Simulation summary

Calculations on the reaction Ta-O-H* + InMe3 → Ta-O-InMe2* + CH4 (next cycle's ligand exchange; following O-H* + TaCl5 → O-TaCl4* + HCl and then O-TaCl4* + H2O → O-TaCl3(OH)* + HCl and then O-TaCl3(OH)* + H2O → O-TaCl2(OH)2* + HCl and then O-TaCl2(OH)2* + H2O → O-TaCl(OH)3* + HCl and then O-TaCl(OH)3* + H2O → O-Ta(OH)4* + HCl; the grafted Ta is bonded to one O and one OH of the surface) on α-cristobalite SiO$_{2}$(101) with a single-silanol surface concentration of 4.9 × 10¹⁴ cm⁻² (cell area 1.63 nm²) with r2SCAN+rVV10 (remark: not checked against measurements) yield an adsorption energy before reaction (negative if bound) of -1.07 eV, a reaction energy (from the separated reactants to the separated products) of -2.12 eV, a reaction energy (from the separated reactants to the adsorbed products, before desorption) of -2.25 eV and a desorption energy of the gaseous product of 0.12 eV.